Calculated properties

* magnesium cadmium zinc telluride MgCd2Zn4Te7 [R3m], +1.5% biaxial strain in the (0001) plane: PBEsol volume per atom 31 Å³ per atom
* indium gallium sulfide In2GaS [Cmcm], -3% biaxial strain in the (010) plane: PET-OMAD-S (machine-learned potential) volume per atom 21 Å³ per atom
* hafnium tungsten oxide HfWO5 [C2/m], +1% uniaxial strain along [001]: AM05 (remark: doubtful) CBM effective mass 1.33 m0
* sodium indium fluoride Na5InF8 [R-3m], started as R-3m: sX-LDA computed band gap 6.7 eV
* HgSnBi2 intermetallic [P42/mmc]: r²SCAN+SOC computed band gap 0.0 eV
* Tl2RbAsF6 [Fm-3m]: evGW@r²SCAN computed smallest direct gap 5.483 eV, optical transition energy (median) 10.97 eV
* zirconium platinum palladium silicide Zr2PtPd3Si4 [P-4m2]: PBEsol E_form -0.8 eV per atom
* iron tin sulfide Fe3SnS2 [P63/mmc]: LDA minimum optical phonon frequency ω_min at the Γ point (imaginary modes negative) 21.04 1/cm